Simulation summary

At the HSE06 on r2SCAN geometries level, SiGe (F-43m) with Se on 1.56% of the Si sites (3.7×10²⁰ cm⁻³) (ordered alloy, periodic array of neutral dopants, at the undoped r2SCAN lattice, site symmetry -43m, no spin-orbit coupling) (remark: not checked against measurements; its carriers are neither clearly free nor bound; the conduction band edge is ill-defined) shows a shift on doping of the lowest level into which the conduction band edge splits of -0.300 eV, a spectral weight of the lowest level into which the conduction band edge splits of 26 %, a shift on doping of the second-lowest level into which the conduction band edge splits of 0.024 eV, a spectral weight of the second-lowest level into which the conduction band edge splits of 54 %, a shift on doping of the third-lowest level into which the conduction band edge splits of 0.154 eV and a spectral weight of the third-lowest level into which the conduction band edge splits of 19 %.
At the r2SCAN+rVV10 level, one triplet O2 molecule in amorphous CaMgSi2O6 (at one cell's bottleneck, in a ring of 2 Ca, 1 Mg, 4 Si and 7 O atoms, centred 2.2 Å from the nearest atom of the undisturbed glass, closest contact O to O 2.40 Å) (remark: a learned potential made the glass; bonds of the glass change; the search can miss sites where the gas takes an electron or reacts) shows a length of the hop over the barrier of 7.0 Å, a largest net move of an atom of the glass in the hop over the barrier of 0.1 Å, a barrier of that single hop from its shallower side (at coarser settings) of 1.23 eV and a barrier of that single hop from its deeper side (at coarser settings) of 1.31 eV.
According to r2SCAN ΔSCF on r2SCAN+rVV10 geometries, a Mo atom (bonded to 6 F, and to O of the surface) of intact adsorbed MoF6 on a-HfO2 (6.7 F/nm²) (adsorbed at a surface density of 0.84 × 10¹⁴ per cm²) (remark: not checked against measurements; one small patch, and a learned potential made the glass; the surface is metastable, as it has a lower form; a bond of the surface opens; less sure for a transition metal in a compound) has an initial-state part of the Mo 3d5/2 shift (relative to Mo bonded to 6 F in gaseous MoF6) of -1.27 eV.
At the r2SCAN+rVV10//rev-vdW-DF2 level, SiCl3 adsorbate on delta-Ni2Si(100) indexed with b < a < c, Ni termination, precovered with Si at 13.4 nm⁻² (A = 1.05 nm²) (remark: the same calculation in rev-vdW-DF2 missed its lab check on clean surfaces; the surface itself rearranges) shows a formation energy (against HCl(g), SiH4(g) and H2(g)) of -3.85 eV and a change in adsorption energy from the clean surface (positive if weaker) of 0.38 eV.
At the r2SCAN+rVV10//rev-vdW-DF2 level, Ir(CH2CHCH2)(ads) → Ir(ads) + CH2CHCH2(ads) on IrSi(011) (b < a < c), Si termination, Si precoverage 15.3 nm⁻² (A = 1.57 nm²) (remark: this method puts whole depositions too far uphill; the surface itself rearranges; an adsorbed state may be short-lived; the layer is metastable) shows a reaction energy (each species adsorbed separately) of 0.35 eV.
At the PBEsol ΔSCF on r2SCAN+rVV10 geometries level, a Cl atom (in Cl3Zr; bonded to Zr; one of 3 alike) of the adsorbed product of the step O-H* + ZrCl4 → O-ZrCl3* + HCl on Ge(100)-(2×1), with one OH and one H on each dimer, and every OH on the same side of the row (coverage 0.78 per nm²) (remark: not checked against measurements; the product may have lower forms) shows a core-level Cl 2p3/2 binding-energy shift (relative to Cl bonded to Zr in gaseous ZrCl4) of -3.12 eV.
At the RPBE on rescaled rev-vdW-DF2 geometries level, atomic P on the Si-terminated ZrSi2(021) surface (axes c < a < b, 1.6 P atoms/nm², most stable site) (remark: the same calculation in rev-vdW-DF2 missed its lab check on pure metals) shows an adsorption energy (P taken from gaseous PH3 minus 3/2 H2, negative if exothermic) of -1.12 eV.
At the hybrid DFT (HSE06) level, a Si vacancy with added 2 H near the interface of pseudomorphic Si0.5Ge0.5 on Si(001) (d_int = 3.4 Å (in Si, from interface #1)) (remark: one site in one model) shows a net spin moment (charge state -1) of 1 μB and a largest Hirshfeld spin of one atom, on Si (charge state -1) of 0.23 μB.
According to LAK on r2SCAN geometries, an In atom (bonded to 6 O; 3.26 Å from the defect) at interstitial H (charge +1; as a hydroxyl; nearest metals In at 2.6 Å, In at 2.6 Å, Zn at 2.7 Å, In at 2.8 Å and In at 3.3 Å) in amorphous InGaZnO_x (In/Ga/Zn molar ratio 10/1/1) (remark: such values missed their lab check, which had only other elements; a learned potential made the glass) has a quadrupole coupling C_Q of ¹¹⁵In of -218 MHz.
According to DFT (r2SCAN), an O atom (bonded to 1 Ga and 2 Zn; 2.74 Å from the defect) at an O vacancy holding one H (charge -1; as H on metal; the missing O was bonded to 2 Ga and 2 Zn; nearest metals Ga at 1.7 Å, Zn at 2.1 Å, Ga at 2.3 Å, Zn at 2.4 Å and Zn at 2.8 Å) in Ga-Zn-O in the amorphous phase (Ga:Zn at. ratio 1:1) (remark: such values missed their lab check; a learned potential made the glass; it may ionize in a larger cell; metals trap two of the electrons) has a quadrupole coupling C_Q of ¹⁷O of 4.53 MHz and a field-gradient asymmetry η of 0.84.
At the r2SCAN on HSE06 geometries level, P on Si's site next to vanadium (V, which isn't a vacancy) on Si's site in 4H-SiC (space group P63mc) (4H polytype, charge +1, spin 1/2, on the quasi-cubic site of Si and the quasi-cubic site of Si, about C1 symmetry, nucleus: Si with 4 C at 1.88 to 1.89 Å, 3.06 Å from the atom with the most spin) (remark: the isotropic part lacks core polarization) shows an isotropic ²⁹Si hyperfine coupling a of -35.5 MHz and an axial ²⁹Si hyperfine coupling b (A∥ = a + 2b) of -1.85 MHz.
At the DD-PBE0 on HSE06 geometries level, Mg on Zr's site next to Ta on Zr's site in monoclinic ZrO2 (space group P21/c) (charge 0, spin 1/2, about C1 symmetry, nucleus: Ta with 7 O at 1.87 to 2.29 Å, part of the defect, 4.26 Å from the atom with the most spin) (remark: transition-metal guests' couplings missed their lab check; this charge is never the stable one; the isotropic part lacks core polarization) shows an axial ¹⁸¹Ta hyperfine coupling b (A∥ = a + 2b) of -0.11 MHz.
According to r2SCAN on HSE06 geometries, the Mg_Ga–V_P complex in zinc-blende GaP (space group F-43m) (charge -1, spin 1/2, about Cs symmetry, nucleus: Ga with 4 P at 2.35 to 2.36 Å, 3.95 Å from the atom with the most spin, mean of 2 alike) has a net spin on the atom (in its Voronoi cell) of 0.024 electrons.
At the LDA + Kubo-Greenwood on PBEsol geometries level, randomly placed Ru atoms on Al sites in Al3Sc (space group Pm-3m) (12.0 per 100 lattice sites, or 16% of the Al sites, atoms at rest, averaged over directions) shows a residual resistivity of 130 μΩ cm and a residual resistivity per defect concentration of 11 μΩ cm per % of sites.
At the DFT-PBEsol level, a single Co adatom on the Ta(110) surface whose outermost layer is one-quarter Ti (remark: not checked against measurements; functionals disagree on its spin; the added element's arrangement is assumed) shows a hopping diffusion barrier in the easiest direction of 0.606 eV and a barrier for exchange with a surface atom of 1.069 eV.
According to DFT (r2SCAN), Cr at a Σ = 13 (510)[001] symmetric tilt GB in body-centred cubic Mo (solute on the Mo site 3.5 Å away from the interface plane, boundary area of 0.76 nm² per solute atom) (remark: this method missed its lab check) has a segregation energy from a substitutional site in bulk Mo (negative if bound) of 0.04 eV.
According to DFT (r2SCAN), heavily doped SiGe (F-43m) with 3.12% substitution of Si by Be ([Be] = 7.3×10²⁰ cm⁻³) (ordered-alloy model, periodic arrangement of neutral dopant atoms, cell size and shape as in the undoped r2SCAN bulk) (remark: not checked against measurements) has a change from spin-orbit coupling in the Fermi level's depth in the band (undoped host with as many holes in rigid bands) of 0.056 eV.
According to rev-vdW-DF2, the reaction Al(iPr-amd)Cl* → AlCl* + iPr-amd* on Al/Cu-terminated θ-CuAl2(101) (iPr-amd: N,N'-diisopropylacetamidinate) (remark: this method missed its lab check) has an activation barrier from the adsorbed reactant of 1.37 eV.
At the r2SCAN-D4/SMD//B3LYP-D4 level, the aqueous cleavage of the Zr-O bond of Zr(OH)2F-OZr(OH)3 (a cluster model of ZrO2) by OH⁻ (3 further explicit waters, etchant at 1 mol/L, hydrolysis) (remark: this method missed its lab check; includes the metal's uptake of water; the metal may hold too few waters; forms with a further bridge, which can be much lower, were left out) shows a Gibbs energy of the reactant complex relative to the separated reactants (25 °C) of -120.3 kJ/mol and a Gibbs energy of the transition state relative to the separated reactants (Zr-O breaks, 25 °C) of -74.0 kJ/mol.
According to r2SCAN on HSE06 geometries, the N_O–N_O complex in hexagonal La2O3 (charge +2, spin 1, on the O site with 6 La at a mean 2.73 Å and the O site with 4 La at a mean 2.39 Å, about Cs symmetry) (remark: such values missed their lab check; not corrected for spin contamination; values under 150 MHz may be the supercell's) has a zero-field splitting D (spin-spin part only) of 19221 MHz and a size of the zero-field splitting E (spin-spin part only) of 75 MHz.
At the DFT (r2SCAN) level, TiAl (space group P4/mmm) (L1_0 structure, equibiaxial tension in the (100) plane, stress-free along the normal) (remark: run without spin, though a magnetic state lies lower at the highest stress) shows an in-plane normal stress (along [010], at the highest stress, positive in tension) of 10.9 GPa, an in-plane normal stress (perpendicular to [010] in the plane, at the highest stress, positive in tension) of 8.98 GPa, a shortest Ti-Al distance (among the unstrained crystal's neighbours, at the highest stress) of 2.84 Å, a longest Ti-Al distance (among the unstrained crystal's neighbours, at the highest stress) of 3.13 Å, a shortest Ti-Ti distance (among the unstrained crystal's neighbours, at the highest stress) of 2.8 Å and a longest Ti-Ti distance (among the unstrained crystal's neighbours, at the highest stress) of 2.80 Å.
According to HSE06-D3(BJ)//r2SCAN+rVV10, the reaction I* + H* → HI(g) (recombinative desorption) at an adatom and the nearest rest atom (Si-I and Ge-H) on otherwise clean adatom-terminated Si(111)(2×2) (surface supercell of 1.54 nm²) (remark: r2SCAN+rVV10 missed its lab check on barriers; no saddle was found) has an activation barrier of 2.43 eV.
At the r2SCAN+rVV10 level, TaCl5 on hydroxylated β-Ga2O3(010) carrying 5.8 on-top and 5.8 bridging OH groups per square nanometre (coverage 0.73 × 10¹⁴ cm⁻², molecular state) (remark: a bond of the surface opens) shows a net Bader charge on the adsorbate of -0.34 e and a vacuum level shift on adsorption of 1.06 eV.
According to RPBE on r2SCAN geometries, diffusion of interstitial Nb in ZrB2 (space group P6/mmm) (remark: not checked against measurements) has a migration barrier (within the (001) plane) of 1.38 eV, a migration barrier (in all three dimensions) of 1.57 eV, an energy of the true interstitial above the lowest form, where it takes a host atom's site of 0.61 eV and a migration barrier as a true interstitial, never resting on a host atom's site of 0.85 eV.
At the DFT-PBEsol level, a 16-formula-unit rock-salt MgO cell with 2 B on the Mg sublattice and 1 empty Mg site (lowest arrangement found, stress-free, space group Fmm2, pseudocubic axes a ≤ b ≤ c) (remark: the same calculation in r2SCAN+rVV10 missed its lab check) shows a soft-mode frequency along a of 447 cm-1, a soft-mode frequency along b of 447 cm-1, a soft-mode frequency along c of 184 cm-1, a soft-mode share of the ionic permittivity along a of 0.13, a soft-mode share of the ionic permittivity along b of 0.13 and a soft-mode share of the ionic permittivity along c of 0.43.
At the r2SCAN on r2SCAN+rVV10 geometries level, 2H-phase MoSe2 (P63/mmc) with 2.08% Te-for-Se substitution (dopant concentration 6.7×10²⁰ cm⁻³) (layered crystal in bulk form, neutral dopant superlattice, r2SCAN+rVV10 cell parameters of the undoped host, SOC excluded) (remark: not checked against measurements) shows an energy of the conduction valley at 0.25 of the way from K to H relative to the band edge (undoped host) of 0.179 eV, a change on doping in the energy of the conduction valley at 0.25 of the way from K to H relative to the band edge of 0.028 eV, a depth of the valence valley at K below the valence band edge (undoped host) of 0.323 eV and a change on doping in the depth of the valence valley at K below the valence band edge of -0.009 eV.
According to r2SCAN+rVV10, the reaction Si-O + NH3 → Si-NH2 + H-O of one molecule with one Si-O bond in amorphous Y2Si2O7 (at one 1.61 Å bond picked for a low transition state, with the attacked Si bonded to 4 O, and the leaving O to 1 Si and 2 Y at angles of 120° and 130° to the bond) (remark: barely checked against measurements; a learned potential made the glass; other bonds change too; probably about 0.2 eV too low, to judge by coupled cluster on molecules; the search is unsure in glasses with a metal; includes the molecule's move from another atom, where it may react more easily; the attacked bond doesn't fully break; a higher saddle may lie on the way) has an activation barrier (from the molecule's lowest state beside the bond) of 1.46 eV.
According to DFT (r2SCAN), α-Ga2O3 (R-3c) with Si on 1.56% of the Ga sites (6.5×10²⁰ cm⁻³) (periodic array of neutral dopants, at the undoped r2SCAN lattice) (remark: the same calculation in HSE06 missed its lab check) has a change from spin-orbit coupling in the optical effective mass (undoped host with as many electrons in rigid bands) of 0.0 %.
According to DFT (r2SCAN), V_O + H near the interface of o-Hf0.5Zr0.5O2(100) on amorphous SiO2 (in orthorhombic Hf0.5Zr0.5O2, 3.0 Å from interface 1) (remark: one site in one model; a nearby site is lower; a lower state of another sort isn't counted; the passivant doesn't stay bonded at the defect; its depth differs with its charge; not checked against measurements) has a binding energy (positive if bound) relative to a free H atom (Fermi level at the VBM of orthorhombic Hf0.5Zr0.5O2) of 4.63 eV.
At the HSE06-D3(BJ)//r2SCAN+rVV10 level, the reaction Cu(CO)2* + Br* → Cu vacancy + CuBr(CO)2(g) at a top Cu atom (originally bonded to 3 Br) on CuBr(110) (1.78 nm² cell) (remark: not checked against measurements; a state may be metastable; the whole slab distorted, so it may not be the real surface) shows a desorption energy of the etch product of 1.73 eV.
According to RPBE//r2SCAN+rVV10, the reaction C2H5* → C2H5(g) (desorption of a radical) at a surface In atom on otherwise adsorbate-free InSb(110) surface (an adjacent Sb free of adsorbates, cell area 1.80 nm²) (remark: not checked against measurements) has a desorption energy of 0.64 eV.
At the r2SCAN+rVV10 level, the reaction Si-H + H2S → Si-SH + H2 of one molecule with one Si-H bond in hydrogenated a-SiC containing 42 atom % H (Si40C44H60 supercell) (attack at Si bearing 1 H and 3 C, leaving H attached to 1 Si, at one 1.49 Å bond selected for a low-energy product) (remark: the glass is a bond-switching model) shows a zero-point correction to the energy of the molecule beside the bond before it reacts (relative to the free gas and the empty glass) of 0.11 eV, a zero-point correction to the transition-state energy (relative to the free gas and the empty glass) of -0.01 eV and a zero-point correction to the reaction energy (from the free gas and the empty glass, with the by-product removed to the gas) of -0.10 eV.